4H-silicon carbide, Si-site Cd (Cd$_\text{Si}$), 4H, Si(h) site, charge state +1, 3 unpaired electrons, free-carrier scattering neglected, directionally averaged / r2SCAN + T-matrix and Boltzmann transport (remark: this method missed its lab check on dopants that give free carriers; the defect's scattering is probably a little low; leaves out scattering by the defect's spin or reorientation; rough, as it's largely extrapolated to long waves) / 300 K lattice thermal conductivity at a defect density of 1E21 cm-3: 50.0 W/m·K